Calculated properties

wurtzite silver iodide
functional: optB86b-vdW
theoretical density: 5.59 g/cm^3
energy above the convex hull of competing phases: 18 meV/atom
experimental value: density = 5.7 g/cm³ (iodyrite, calculated from X-ray cell)

Nb2NiSe6 [P-3m1, trigonal], (0001) facet
functional: r2SCAN+rVV10
specific surface energy: 0.20 J/m²

PbCdSiS4 [P212121, orthorhombic]
functional: HSE06
calculated E_g^dir: 3.12 eV

CsPrMgCd2S5 [P3m1, trigonal]
functional: r²SCAN
E_f: -1.47 eV atom⁻¹

IrGe [Pnma, orthorhombic]
functional: r²SCAN
theoretical density: 14.05 g/cm^3
energy above the convex hull of competing phases: -16 meV/atom
cohesion energy: 5.82 eV atom⁻¹
Fermi-level density of states: 0.52 per eV per atom

WRh2 [P21/m, monoclinic]
functional: r²SCAN
volume: 14.2 Å^3/atom

CsSmCdTe3 [Cmcm, orthorhombic]
functional: HSE06
remark: without spin-orbit coupling
valence-band N_v*K* at the HSE06 level: 1.8
HSE06 hole effective mass along the lightest direction: 0.21 m₀
m_h* in the heaviest direction (HSE06): 1.90 m₀
minimum vertical separation between the two highest valence bands near the VBM (HSE06): 0.07 eV
assured HSE06 complexity factor for holes: 1.8
assured hole density-of-states effective mass (HSE06): 0.71 m₀

boron oxide-II
functional: fully quasi-harmonic phonons in HSE06 (with r2SCAN's k-mesh correction)
α_V/3 (300 K, full QHA, HSE06): 3.4 ppm/K
experimental value: B2O3 (amorphous): linear thermal expansion coefficient = 14.4 10⁻⁶/K